Calculated properties

Within r²SCAN, an O atom (bonded to 2 In and 1 Ga; to 1 In, 1 Ga and 1 Zn without the defect; 3.49 Å from the defect) at interstitial H (charge +1; as a hydroxyl; nearest metals Ga at 2.5 Å, Ga at 2.7 Å, In at 2.8 Å, Ga at 3.3 Å and Ga at 3.9 Å) in low-density amorphous InGaZnO4 (4.75 g/cm³) (remark: such values missed their lab check; a learned potential made the glass; includes a lasting rearrangement of the glass) is found to have a ¹⁷O quadrupolar coupling constant C_Q of -4.96 MHz and an EFG asymmetry parameter η of 0.78.